Computed values

According to HSE06+D3, BSe (space group R3m, No. 160) has a net magnetic moment μ of 0.00 μB/atom.